DFT results

We ran r²SCAN on YbNi2B2C (I4/mmm) and found that its electrical resistivity due to phonon scattering at 300 K in the direction of highest conductivity, calculated with r²SCAN is 15.98 micro-ohm cm, its resistivity anisotropy ρ_max/ρ_min (r2SCAN) is 1.15, its ρ_ph(77 K) from Ziman's formula with r2SCAN is 1.68 micro-ohm cm, its temperature coefficient of resistivity (TCR) due to electron-phonon scattering at 300 K, calculated with r2SCAN is 0.442 % per K, its electron transport lifetime τ_tr at 300 K (Drude model, r2SCAN) is 30.4 fs and its r2SCAN plasma frequency is 3.10 eV.